We ran DFT-PBEsol on ScBi2FeO6 (R3) (+2.25% equibiaxial strain in (0001)) (remark: not the ground state) and found that its lowest optical phonon at the zone centre (negative if imaginary) is 73.38 cm⁻¹. We ran SevenNet-l3i5 (machine-learned potential) on FeInGaO4 (R3m) (remark: not the ground state) and found that its lowest optical phonon at the zone centre (negative if imaginary) is 80.76 cm⁻¹. We ran vdW-DF on Pt2Si (I4/mmm) (+2.4% equibiaxial strain in (110)) (remark: doubtful: the differences between the cells may be largely numerical noise or rounding) and found that its lowest optical phonon at the zone centre (negative if imaginary) is 103.5 cm⁻¹. When MoRu (P-6m2) (-1.2% equibiaxial strain in (0001)) is calculated with DFT-PBE, the lowest optical phonon at the zone centre (negative if imaginary) is 135.4 cm⁻¹. We ran PET-MAD-S 1.6 (machine-learned potential) on ScInN2 (R-3m) and found that its lowest optical phonon at the zone centre (negative if imaginary) is 155.7 cm⁻¹. We ran PBE+D3(BJ) on ordered SnS1.5Se0.5 (Cm) (+1.5% equibiaxial strain in (100)) and found that its lowest optical phonon at the zone centre (negative if imaginary) is 65.45 cm⁻¹. We ran PET-MAD-S 1.6 (machine-learned potential) on Al3NP2 (P3m1) and found that its lowest optical phonon at the zone centre (negative if imaginary) is 100.9 cm⁻¹. We ran DFT-PBEsol on a freestanding sheet of ScTeCl and found that its lowest optical phonon at the zone centre (negative if imaginary) is 127.1 cm⁻¹. When Ga2BAs3 (Imm2) (-2% equibiaxial strain in (010)) is calculated with DFT-PBE, the lowest optical phonon at the zone centre (negative if imaginary) is 72.53 cm⁻¹. When NaBiZr2O6 (R3) is calculated with DFT (r2SCAN), the lowest optical phonon at the zone centre (negative if imaginary) is 107.3 cm⁻¹, the mean electronic relative permittivity is 4.765, the long-wavelength refractive index (mean over directions) is 2.183 and the birefringence (extraordinary less ordinary index) is -0.100. We ran PET-OMAD-S (machine-learned potential) on ordered Ge0.75Sn0.25 (P3m1) and found that its lowest optical phonon at the zone centre (negative if imaginary) is 31.17 cm⁻¹. When InY2AlN4 (P3m1) is calculated with DFT-PBEsol, the lowest optical phonon at the zone centre (negative if imaginary) is 66.34 cm⁻¹. When BGaAlSb3 (P3m1) is calculated with PET-MAD-S 1.6 (machine-learned potential), the lowest optical phonon at the zone centre (negative if imaginary) is 48.43 cm⁻¹. We ran MACE-MPA-0 (machine-learned potential) on Co4PtGe (P-6m2) and found that its lowest optical phonon at the zone centre (negative if imaginary) is -40.28 cm⁻¹. We ran DFT (r2SCAN) on 2H-AlN (+2.4% equibiaxial strain in (0001)) and found that its lowest optical phonon at the zone centre (negative if imaginary) is 257.2 cm⁻¹ and its mean electronic relative permittivity is 4.262. Experimentally, unstrained AlN (P63mc) has an electronic permittivity of 4.6. When Cu3Au-type PtNi3 (under an applied pressure of 4 GPa) is calculated with DFT-PBE, the lowest optical phonon at the zone centre (negative if imaginary) is 155.9 cm⁻¹. We ran GFN1-xTB (tight binding) on In4GaAlN6 (Cm) and found that its lowest optical phonon at the zone centre (negative if imaginary) is 65.27 cm⁻¹. When CsMgBr3 (P63/mmc) is calculated with DFT-PBEsol, the lowest optical phonon at the zone centre (negative if imaginary) is 29.65 cm⁻¹, the mean electronic relative permittivity is 3.212, the long-wavelength refractive index (mean over directions) is 1.792 and the birefringence (extraordinary less ordinary index) is 0.013. We ran DFT-PBE on La2NP (R-3m) (+1% equibiaxial strain in (0001)) and found that its lowest optical phonon at the zone centre (negative if imaginary) is -121.8 cm⁻¹. When BN (Fmm2) (+1.5% equibiaxial strain in (010)) is calculated with rev-vdW-DF2, the lowest optical phonon at the zone centre (negative if imaginary) is 748.7 cm⁻¹. We ran DFT-PBE on PbSnSTe (Pmmn) (+1.2% uniaxial strain along [001]) and found that its lowest optical phonon at the zone centre (negative if imaginary) is -55.00 cm⁻¹. When AlBiO3 (R-3) is calculated with PBE+D3(BJ), the lowest optical phonon at the zone centre (negative if imaginary) is 106.2 cm⁻¹. We ran DFT-PBE on zinc blende AlAs (+0.75% equibiaxial strain in (001)) and found that its lowest optical phonon at the zone centre (negative if imaginary) is 342.1 cm⁻¹ and its mean electronic relative permittivity is 9.627. As measured, unstrained AlAs (F-43m) has an electronic permittivity of 8.16 (300 K). When SnSi3Ge4 (P-4m2) (+0.8% uniaxial strain along [001]) is calculated with GFN1-xTB (tight binding), the lowest optical phonon at the zone centre (negative if imaginary) is 41.41 cm⁻¹.